Task: estimate the DFT (r2SCAN) result for Co4Al3Ga (#229).
Answer: calculated bandgap energy 0.00 eV

Q: What does DFT-PBEsol give for Al5GaN6 (#157)?
A: The calculated bandgap energy is 3.68 eV.